cubic Ga2 O7 Si2 (Fd-3m) / LDA / volume: 8 Å3/atom
hexagonal Ag1 Pd2 Zn6 (P-62m) / GGA-PBEsol / volume: 14 Å3/atom
cubic Pb1 S1 Sr3 (Pm-3m) / rSCAN / volume: 37 Å3/atom
In5Al2P4As3 (R3m) / GFN1-xTB (tight binding) / volume: 25 Å3/atom